Simulation summary

With r²SCAN, we obtain for an I-for-Te substitution (I_Te) (site 1 of 2) in MgCu2SiSTe3 (space group Cm) (1 in 12) a net spin moment of the cell of 1 μB and a largest spin moment on one atom of 0.250 μB.

Calculations on the (010) face of KCN (space group Cc) (4.4 Å film) with GGA-PBEsol yield an electron affinity of 1.12 eV.

Calculations on Mg2NiAg (space group Fm-3m) with GGA-PBEsol yield a density of states within about 0.4 eV of the Fermi level of 0.420 states/eV per atom.

With MACE-MPA-0 (machine-learned potential), we obtain for Y3MnAlPS6 (space group P1) (middle pair) (remark: not the ground state) an interaction energy of the pair (negative for attraction) of 0.677 eV.